Calculated properties

We ran DFT-r2SCAN on orthorhombic NZnZr (Pmma, #51) and found that its theoretical density is 7.38 g/cc, its ΔE vs. competing phases is 45 meV atom⁻¹, its cohesive energy is 5.24 eV/atom and its Fermi-level density of states is 0.27 per eV per atom. We ran DFT-r2SCAN on orthorhombic CaGa2O5Pt (Pnma, #62) and found that its theoretical density is 6.94 g/cc, its ΔE vs. competing phases is 66 meV atom⁻¹ and its cohesive energy is 5.04 eV/atom. When Ag2PtMoTe6 (P-3) is calculated with r2SCAN+rVV10, the theoretical density is 8.19 g/cc, the ΔE vs. competing phases is 41 meV atom⁻¹, the cohesive energy is 3.55 eV/atom and the Fermi-level density of states is 0.26 per eV per atom. When monoclinic IrS4Sn (C2/m, #12) is calculated with r2SCAN+rVV10, the theoretical density is 6.05 g/cc, the ΔE vs. competing phases is 28 meV atom⁻¹ and the cohesive energy is 4.39 eV/atom. When tetragonal AlFeLa (P4/nmm, #129) is calculated with r2SCAN+rVV10, the theoretical density is 5.66 g/cc, the ΔE vs. competing phases is 274 meV atom⁻¹, the cohesive energy is 4.33 eV/atom and the Fermi-level density of states is 0.65 per eV per atom. We ran DFT-r2SCAN on orthorhombic As2Ba2Ni (Cmce, #64) and found that its theoretical density is 5.39 g/cc, its ΔE vs. competing phases is 105 meV atom⁻¹ and its cohesive energy is 3.86 eV/atom. When monoclinic CdFe3Ir (C2/m, #12) is calculated with DFT-r2SCAN, the theoretical density is 10.72 g/cc, the ΔE vs. competing phases is 33 meV atom⁻¹, the cohesive energy is 4.54 eV/atom and the Fermi-level density of states is 0.37 per eV per atom. We ran DFT-r2SCAN on V2Cr3Si (P3m1) and found that its theoretical density is 6.24 g/cc, its ΔE vs. competing phases is 115 meV atom⁻¹, its cohesive energy is 4.26 eV/atom and its Fermi-level density of states is 0.82 per eV per atom. When monoclinic Cu2O(SeO3) (copper oxoselenite) (Cc, #9) is calculated with r2SCAN+U, the theoretical density is 5.18 g/cc and the ΔE vs. competing phases is 65 meV atom⁻¹. We ran DFT-r2SCAN on monoclinic AuMnNbSiSn (P21/m, #11) and found that its theoretical density is 9.39 g/cc, its ΔE vs. competing phases is 267 meV atom⁻¹, its cohesive energy is 4.35 eV/atom and its Fermi-level density of states is 0.47 per eV per atom. When Ba2Nb5O9 (P4/mmm) is calculated with DFT-r2SCAN, the theoretical density is 6.86 g/cc, the ΔE vs. competing phases is -11 meV atom⁻¹, the cohesive energy is 6.68 eV/atom and the Fermi-level density of states is 0.14 per eV per atom. When trigonal CuGaP (P-3m1, #164) is calculated with r2SCAN+rVV10, the theoretical density is 5.44 g/cc, the ΔE vs. competing phases is 228 meV atom⁻¹, the cohesive energy is 3.69 eV/atom and the Fermi-level density of states is 0.15 per eV per atom. We ran r2SCAN+rVV10 on KV6Se8 (P1) and found that its theoretical density is 5.37 g/cc, its ΔE vs. competing phases is -2 meV atom⁻¹ and its cohesive energy is 4.57 eV/atom. We ran r2SCAN+U on triclinic Mn23Ni7O40 (P-1, #2) and found that its theoretical density is 5.08 g/cc and its ΔE vs. competing phases is 15 meV atom⁻¹. We ran DFT-r2SCAN on triclinic BaNbSe5Zr (P-1, #2) and found that its theoretical density is 5.35 g/cc and its cohesive energy is 4.82 eV/atom. We ran DFT-r2SCAN on PbCu2O4 (P42/mmc) and found that its theoretical density is 6.23 g/cc, its cohesive energy is 3.82 eV/atom and its Fermi-level density of states is 0.215 per eV per atom. We ran DFT-r2SCAN on tetragonal Li2P3SSc3 (P4/mmm, #123) and found that its theoretical density is 2.90 g/cc, its ΔE vs. competing phases is 50 meV atom⁻¹ and its Fermi-level density of states is 0.07 per eV per atom. We ran r2SCAN+rVV10 on trigonal Co2Te3 (P-31c, #163) and found that its theoretical density is 8.02 g/cc, its ΔE vs. competing phases is 28 meV atom⁻¹, its cohesive energy is 3.64 eV/atom and its Fermi-level density of states is 0.32 per eV per atom. We ran DFT-r2SCAN on monoclinic BaCuInRaS4 (P21/c, #14) (treated as non-magnetic) and found that its theoretical density is 5.29 g/cc and its cohesive energy is 4.19 eV/atom. We ran r2SCAN+U on monoclinic Cr3O5 (C2/c, #15) and found that its theoretical density is 4.96 g/cc and its Fermi-level density of states is 0.139 per eV per atom. When AuTaSbS5 (C2/m) is calculated with r2SCAN+rVV10, the theoretical density is 6.28 g/cc, the ΔE vs. competing phases is 110 meV atom⁻¹ and the cohesive energy is 4.27 eV/atom. We ran r2SCAN+rVV10 on tetragonal ordered Ga0.5Al1.5O3 (I41/amd, #141) and found that its theoretical density is 4.43 g/cc, its ΔE vs. competing phases is 3 meV atom⁻¹ and its cohesive energy is 6.20 eV/atom. We ran DFT-r2SCAN on monoclinic LiMnOs3 (C2/m, #12) and found that its theoretical density is 14.39 g/cc and its ΔE vs. competing phases is 64 meV atom⁻¹. We ran r2SCAN+rVV10 on rhombohedral La2Th3 (R-3m, #166) and found that its theoretical density is 9.87 g/cc, its ΔE vs. competing phases is 10 meV atom⁻¹, its cohesive energy is 5.49 eV/atom and its Fermi-level density of states is 1.32 per eV per atom. When CdBr3Cl2 (P-1) is calculated with r2SCAN+rVV10, the theoretical density is 3.95 g/cc, the ΔE vs. competing phases is 71 meV atom⁻¹ and the cohesive energy is 2.04 eV/atom. We ran r2SCAN+rVV10 on trigonal RhS3V (P3m1, #156) and found that its theoretical density is 5.14 g/cc, its ΔE vs. competing phases is 137 meV atom⁻¹, its cohesive energy is 4.81 eV/atom and its Fermi-level density of states is 0.06 per eV per atom. When orthorhombic AuGe2RhS6 (Pbcn, #60) is calculated with r2SCAN+rVV10, the theoretical density is 5.32 g/cc, the ΔE vs. competing phases is 150 meV atom⁻¹, the cohesive energy is 3.91 eV/atom and the Fermi-level density of states is 0.03 per eV per atom. When monoclinic MgO20V8 (Pm, #6) is calculated with r2SCAN+rVV10, the theoretical density is 3.53 g/cc, the ΔE vs. competing phases is 45 meV atom⁻¹, the cohesive energy is 5.95 eV/atom and the Fermi-level density of states is 0.24 per eV per atom. We ran r2SCAN+rVV10 on orthorhombic La2Mo2Te5 (Pmma, #51) and found that its theoretical density is 7.26 g/cc, its ΔE vs. competing phases is 103 meV atom⁻¹, its cohesive energy is 4.72 eV/atom and its Fermi-level density of states is 0.30 per eV per atom. When cubic AlMn2 (Fd-3m, #227) is calculated with DFT-PBEsol, the theoretical density is 6.45 g/cc, the ΔE vs. competing phases is 187 meV atom⁻¹ and the Fermi-level density of states is 1.01 per eV per atom. We ran DFT-r2SCAN on tetragonal InN4TaZr (P4122, #91) and found that its theoretical density is 7.96 g/cc and its cohesive energy is 6.14 eV/atom. In the lab, Na2TiO3 (phase not stated) shows a density of 3.19 g/cm³. When Na2TiO3 (Pca21) is calculated with DFT-r2SCAN, the theoretical density is 2.53 g/cc.